Compound  Case  Functional  Remark  Result
H-covered Si(001)-2×1 with rebonded SB steps  reaction Si2H6(g) + H* → Si2H5* + H2(g) (exchange with a surface group; the molecule's Si atom gives one of its own H atoms to the leaving group, and takes the surface's) at a surface Si atom that is rebonded to a step, 4.73 nm² cell  transition-state theory on ωB97M-V//r²SCAN+rVV10 with a CCSD(T) cluster correction  not checked against measurements  log10 of the rate coefficient in s⁻¹ for crossing the barrier out of the adsorbed state at 800 °C 3.0; log10 of the rate coefficient in s⁻¹ for crossing the barrier out of the adsorbed state at 1000 °C 4.7
Mo(110) with an ordered (2×1) O adlayer in triply coordinated sites at θ = 1/2  reaction N2H4 → NHNH2* + H* (dissociative adsorption), cell cross-section 1.12 nm² parallel to the surface  transition-state theory on rev-vdW-DF2//r²SCAN+rVV10  r2SCAN+rVV10 missed its lab check on barriers  log10 of the rate coefficient in s⁻¹ for crossing the barrier out of the adsorbed state at 100 °C 6.6; log10 of the rate coefficient in s⁻¹ for crossing the barrier out of the adsorbed state at 200 °C 7.9; log10 of the rate coefficient in s⁻¹ for crossing the barrier out of the adsorbed state at 300 °C 8.8; log10 of the rate coefficient in s⁻¹ for crossing the barrier out of the adsorbed state at 400 °C 9.4
α-cristobalite SiO2(101) with 4.9 single silanols per nm²  reaction O-Si(nPr)(OMe)2* + H2O + H2O → O-Si(nPr)(OH)(OMe)* + MeOH + H2O (co-reactant's ligand exchange; following O-H* + Si(nPr)(OMe)3 → O-Si(nPr)(OMe)2* + MeOH; the grafted Si is bonded to one O of the surface), 1.63 nm² cell  transition-state theory on r²SCAN+rVV10  this method missed its lab check on barriers  log10 of the rate coefficient in s⁻¹ for crossing the barrier out of the adsorbed state at 100 °C -5.9; log10 of the rate coefficient in s⁻¹ for crossing the barrier out of the adsorbed state at 200 °C -2.2; log10 of the rate coefficient in s⁻¹ for crossing the barrier out of the adsorbed state at 300 °C 0.1; log10 of the rate coefficient in s⁻¹ for crossing the barrier out of the adsorbed state at 400 °C 1.8
OH-covered a-InGaZnO₄ with 6.9 OH nm⁻²  reaction O-GaEt2* + H2O → O-GaEt(OH)* + C2H6 (co-reactant's ligand exchange; following O-H* + GaEt3 → O-GaEt2* + C2H6; the grafted Ga is bonded to two O of the surface), cell cross-section 1.16 nm² parallel to the surface  transition-state theory on ωB97M-V//r²SCAN+rVV10  r2SCAN+rVV10 missed its lab check on barriers; a lower path may exist; one patch of a glass that a learned potential made; other bonds change too  log10 of the rate coefficient in s⁻¹ for crossing the barrier out of the adsorbed state at 100 °C -6.0; log10 of the rate coefficient in s⁻¹ for crossing the barrier out of the adsorbed state at 200 °C -2.0; log10 of the rate coefficient in s⁻¹ for crossing the barrier out of the adsorbed state at 300 °C 0.5; log10 of the rate coefficient in s⁻¹ for crossing the barrier out of the adsorbed state at 400 °C 2.3
hydroxylated HfO₂ (monoclinic) (-111), 2.3 terminal + 2.3 bridging OH/nm^2  reaction O-H* + (O)2Hf(C5H5)(NMe2)* → (O)3Hf(C5H5)* + HNMe2 (later ligand exchange; following O-H* + HfCp(NMe2)3 → O-Hf(C5H5)(NMe2)2* + HNMe2 and then O-H* + O-Hf(C5H5)(NMe2)2* → (O)2Hf(C5H5)(NMe2)* + HNMe2; the grafted Hf is bonded to three O of the surface), cell cross-section 1.31 nm² parallel to the surface  transition-state theory on r²SCAN+rVV10  this method missed its lab check on barriers; the products lie above the transition state  log10(k/s⁻¹) at 100 °C -3.6; log10(k/s⁻¹) at 200 °C -0.1; log10(k/s⁻¹) at 300 °C 2.2; log10(k/s⁻¹) at 400 °C 3.9
otherwise H-terminated Ge(001)-2×1 with −3.0% in-plane strain  reaction Cl* + H* → HCl(g) (recombinative desorption; both atoms leave one Ge atom) with both atoms from the first of two neighbouring top atoms that aren't dimerised (GeH-Cl and GeH-H), cell cross-section 2.41 nm² parallel to the surface  transition-state theory on RPBE//r²SCAN+rVV10  r2SCAN+rVV10 missed its lab check on barriers  log10(k/s⁻¹) at 300 °C 0.7; log10(k/s⁻¹) at 400 °C 2.7; log10(k/s⁻¹) at 500 °C 4.1
stepped 4H-SiC(000-1) surface with bilayer steps, H-terminated except at the reaction site  reaction SiH3* + H* → SiH2* + H2(g) (elimination from an adsorbed fragment; the group's H leaves with the other site's H) at two neighbouring atoms of a step's edge (Si-SiH3 and Si-H), cell cross-section 2.62 nm² parallel to the surface  transition-state theory on HSE06-D3(BJ)//r²SCAN+rVV10  not checked against measurements  log10(k/s⁻¹) at 1100 °C 2.9; log10(k/s⁻¹) at 1350 °C 4.7; log10(k/s⁻¹) at 1600 °C 6.0
Pt(111) with 8.4 O per nm² on its terrace  etch step *PtO + *O → PtO2(g) (the Pt is an adatom, and takes O from the terrace), 1.07 nm² cell  transition-state theory on r²SCAN+rVV10  not checked against measurements; the products lie above the transition state; the saddle may be that of another motion  log10(k/s⁻¹) for barrier crossing at 25 °C 4.5; log10(k/s⁻¹) for barrier crossing at 250 °C 8.1; log10(k/s⁻¹) for barrier crossing at 600 °C 10.1
hydrogen-covered Si(001)-(2×1) surface, apart from the reaction site, with one arsenic atom in the nearest equivalent top-layer site that has no bond to the reaction site  reaction Cl* + H* → HCl(g) (recombinative desorption) at the two atoms of one dimer (Si-Cl and Si-H), no hydrogen adsorbed on arsenic, 2.36 nm^2 supercell  transition-state theory on rev-vdW-DF2//r²SCAN+rVV10  r2SCAN+rVV10 missed its lab check on barriers; the products lie above the transition state; the saddle may be that of another motion  log10(k/s⁻¹) at 400 °C -4.4; log10(k/s⁻¹) at 600 °C 0.0; log10(k/s⁻¹) at 800 °C 2.8; log10(k/s⁻¹) at 1000 °C 4.7
Si₀.₅Ge₀.₅(100)-(2×1) surface, each dimer atom capped by one Cl  etch step (*Si)SiCl3 → *SiCl + SiCl2(g) (SiCl2 leaving; once the site has reacted with 2 Cl2), simulation cell with a 1.22 nm² cross-section parallel to the surface  transition-state theory on rev-vdW-DF2//r²SCAN+rVV10  r2SCAN+rVV10 missed its lab check on barriers; includes the strain of a crowded layer; one random arrangement of the alloy; the products lie above the transition state  log10(k/s⁻¹) for barrier crossing at 25 °C 2.2; log10(k/s⁻¹) for barrier crossing at 250 °C 7.0; log10(k/s⁻¹) for barrier crossing at 600 °C 9.5
I-covered Ti(0001) (0.8 I atoms per nm² on the terrace)  etch step *TiI2 + *I → TiI3(g) (the Ti is an adatom, and takes I from the terrace), simulation cell with a 1.19 nm² cross-section parallel to the surface  transition-state theory on r²SCAN+rVV10  not checked against measurements; a higher saddle may lie on the way; r2SCAN+rVV10's magnetism here may be an artefact; the products lie above the transition state  log10(k/s⁻¹) for barrier crossing at 25 °C 11.2; log10(k/s⁻¹) for barrier crossing at 250 °C 11.7; log10(k/s⁻¹) for barrier crossing at 600 °C 12.0
clean (100) surface of MgO  ligand transfer O* + SF4 → O-SF3* + F*, which hands F to a top Mg atom (originally bonded to 5 O), simulation cell with a 1.41 nm² cross-section parallel to the surface  transition-state theory on r²SCAN+rVV10  not checked against measurements  log10 of the unimolecular rate constant in s⁻¹ at 150 °C, adsorbed state to transition state 5.9; log10 of the unimolecular rate constant in s⁻¹ at 250 °C, adsorbed state to transition state 7.2; log10 of the unimolecular rate constant in s⁻¹ at 350 °C, adsorbed state to transition state 8.2
MgCl₂ surface with (10-14) orientation  ligand transfer Cl* + Sn(acac)2 → acac* + SnCl(acac), which hands acac to a top Mg atom (originally bonded to 5 Cl), simulation cell with a 1.56 nm² cross-section parallel to the surface  transition-state theory on ωB97M-V//r²SCAN+rVV10  r2SCAN+rVV10 missed its lab check on barriers; a lower path may exist; the products lie above the transition state  log10 of the unimolecular rate constant in s⁻¹ at 150 °C, adsorbed state to transition state 4.4; log10 of the unimolecular rate constant in s⁻¹ at 250 °C, adsorbed state to transition state 5.9; log10 of the unimolecular rate constant in s⁻¹ at 350 °C, adsorbed state to transition state 6.9
bare AlN(10-10) slab  etch step Br2(g) → Br (on 1 Al and 1 N) + Br (on 1 Al) (Br2 breaking its Br-Br bond), computational cell spanning 0.93 nm² in the surface plane  transition-state theory on RPBE//r²SCAN+rVV10  not checked against measurements; a lower path may exist  common logarithm of the rate coefficient in s⁻¹ for crossing the barrier from the adsorbed state at 25 °C 9.1; common logarithm of the rate coefficient in s⁻¹ for crossing the barrier from the adsorbed state at 250 °C 10.5; common logarithm of the rate coefficient in s⁻¹ for crossing the barrier from the adsorbed state at 600 °C 11.2
Cl-covered Si(001)-2×1, strained by +1.5% in its plane  reaction Sn (second layer) + Si (top layer) → Sn (top layer) + Si (second layer) (direct exchange between the top two layers; the two bonded atoms swap places directly, with no adatom or vacancy to help), 2.44 nm² cell  transition-state theory on r²SCAN+rVV10  not checked against measurements  log10(k/s⁻¹) at 400 °C -11.4; log10(k/s⁻¹) at 600 °C -5.7; log10(k/s⁻¹) at 800 °C -2.1; log10(k/s⁻¹) at 1000 °C 0.3
β-Si₃N₄(0001) substrate with reactive-site densities of 6.0 NH₂/nm² and 6.0 NH/nm²  reaction N-H* + SiMe3Cl → N-SiMe2Cl* + CH4 (first ligand exchange), cell cross-section 1.50 nm² parallel to the surface  transition-state theory on ωB97M-V//r²SCAN+rVV10  r2SCAN+rVV10 missed its lab check on barriers; a higher saddle may lie on the way  log10 of the rate coefficient in s⁻¹ for crossing the barrier out of the adsorbed state at 300 °C -9.1; log10 of the rate coefficient in s⁻¹ for crossing the barrier out of the adsorbed state at 400 °C -6.2
clean Si(001)-2×1, with one Sb atom in the nearest like top site that isn't bonded to the site  reaction SiH4(g) → SiH3* + H* (dissociative adsorption) at the two atoms of one dimer (bare Si and bare Si), 2.36 nm² cell  transition-state theory on rev-vdW-DF2//r²SCAN+rVV10  r2SCAN+rVV10 missed its lab check on barriers  log10 of the rate coefficient in s⁻¹ for crossing the barrier out of the adsorbed state at 800 °C 10.6
H-covered Si₀.₇₅Ge₀.₂₅(001)-2×1, coherently strained to Si (−1.0% in-plane strain)  reaction SiCl2(g) + H* → SiHCl2* (insertion in a surface bond) at a surface Si atom, cell cross-section 2.36 nm² parallel to the surface  transition-state theory on rev-vdW-DF2//r²SCAN+rVV10  not checked against measurements; one random arrangement of the alloy  log10 of the rate coefficient in s⁻¹ for crossing the barrier out of the adsorbed state at 800 °C 9.2; log10 of the rate coefficient in s⁻¹ for crossing the barrier out of the adsorbed state at 1000 °C 9.7
GaN(10-10), outermost Ga atoms each bonded to one NH₂, outermost N atoms each bonded to one H  reaction N-GaMe2* + NH3 → N-GaMe(NH2)* + CH4 (co-reactant's ligand exchange; following N-H* + GaMe3 → N-GaMe2* + CH4; the grafted Ga is bonded to one N and one NH2 of the surface), cell cross-section 0.99 nm² parallel to the surface  transition-state theory on rev-vdW-DF2//r²SCAN+rVV10  r2SCAN+rVV10 missed its lab check on barriers  log10 of the rate coefficient in s⁻¹ for crossing the barrier out of the adsorbed state at 300 °C -3.0; log10 of the rate coefficient in s⁻¹ for crossing the barrier out of the adsorbed state at 400 °C -0.5
hydroxylated beta-Ga₂O₃ (010) surface with 5.8 terminal and 5.8 bridging OH groups per square nanometre  reaction O-H* + (O)2GaMe* → (O)3Ga* + CH4 (later ligand exchange; following O-H* + GaMe3 → O-GaMe2* + CH4 and then O-H* + O-GaMe2* → (O)2GaMe* + CH4; the grafted Ga is bonded to two O and two OH of the surface), cell cross-section 1.37 nm² parallel to the surface  transition-state theory on rev-vdW-DF2//r²SCAN+rVV10  r2SCAN+rVV10 missed its lab check on barriers  log10(k/s⁻¹) at 100 °C -6.8; log10(k/s⁻¹) at 200 °C -2.7; log10(k/s⁻¹) at 300 °C 0.0; log10(k/s⁻¹) at 400 °C 1.9
bixbyite In₂O₃(111) ALD starting surface with 3.4 bridging hydroxyls (OH) per nm²  reaction O-H* + HfCl4 → O-HfCl3* + HCl (first ligand exchange), cell cross-section 1.78 nm² parallel to the surface  transition-state theory on RPBE//r²SCAN+rVV10  r2SCAN+rVV10 missed its lab check on barriers; the products lie above the transition state; the saddle may be that of another motion  log10 of the rate coefficient in s⁻¹ for crossing the barrier out of the adsorbed state at 100 °C -0.6; log10 of the rate coefficient in s⁻¹ for crossing the barrier out of the adsorbed state at 200 °C 2.4; log10 of the rate coefficient in s⁻¹ for crossing the barrier out of the adsorbed state at 300 °C 4.4; log10 of the rate coefficient in s⁻¹ for crossing the barrier out of the adsorbed state at 400 °C 5.8
NiAl(110) with 1.1 Cl per nm² on its terrace  etch step *Ni + *Cl → NiCl(g) (the Ni is an adatom, and takes Cl from the terrace), 0.92 nm² cell  transition-state theory on r²SCAN+rVV10  not checked against measurements; another form of the site takes a further ligand with no barrier; the products lie above the transition state  log10(k/s⁻¹) for barrier crossing at 25 °C 11.9